Computed values

Formula & Case & Functional & Remark & Activation barrier from the adsorbed reactant [eV] \\
\hline
elementary step *(CH₃)₂NNH₂ → *CH₃N(CH₂)NH₂ + *H on Ru(0001) in the presence of 1.9 adsorbed MeCp per nm² & 1.59 nm² surface supercell & rev-vdW-DF2 & this method missed its lab check on clean surfaces' barriers & 0.57 \\